First-principles data

cubic In2O3, Si substitutional on In adjacent to a Mo substitutional on In, charge +2, spin 1, on the In site with 6 O at a mean 2.19 Å and the In site with 6 O at a mean 2.19 Å, about C1 symmetry, nucleus: In with 6 O at 2.11 to 2.35 Å, 3.42 Å from the atom with the most spin
functional: PBEsol on HSE06 geometries
e²Qq/h of ¹¹⁵In: 214 MHz
integrated spin magnetization in the atom's Voronoi volume: 0.012 electrons